* InGaZnO$_{4}$ (amorphous, quench rate = 3 K/ps), In atom (bonded to 6 O; 3.67 Å from the defect) at an O vacancy (charge +2; the missing O was bonded to 1 In and 2 Ga; nearest metals Ga at 2.2 Å, In at 2.5 Å, Ga at 2.7 Å, Ga at 3.2 Å and In at 3.7 Å): r²SCAN (remark: not checked against measurements; a learned potential made the glass; includes a lasting rearrangement of the glass; without the cell's charged background, about 0.2 eV higher per unit of positive charge; with the core hole its sign may differ) initial-state contribution to the In 1s binding energy shift from the average over In atoms in the defect-free film 0.09 eV, In 1s binding energy shift in the initial-state approximation, relative to the same atom without the defect -0.05 eV